Crystal	Symmetry	Functional	Remark	Alloy formation enthalpy from the P4/nbm parent compounds ZrO₂ and HfO₂ [meV atom⁻¹]
HfZr3O8	P422	B3PW91	doubtful: it includes the strain energy of another functional's geometry	2.119
HfZrO4	P4/nbm	TM	doubtful: it includes the strain energy of another functional's geometry	3.704